Ga15MoSi8Te8 [C2]
functional: r²SCAN+rVV10
E_f: -0.09 eV atom⁻¹

BiOS [I4/mmm]
functional: vdW-DF3-opt2
E_f: -0.92 eV atom⁻¹

SnZr2 [I4/mmm]
functional: r2SCAN
E_f: -0.53 eV atom⁻¹

Ti3ON [R3c]
functional: LDA
E_f: -2.14 eV atom⁻¹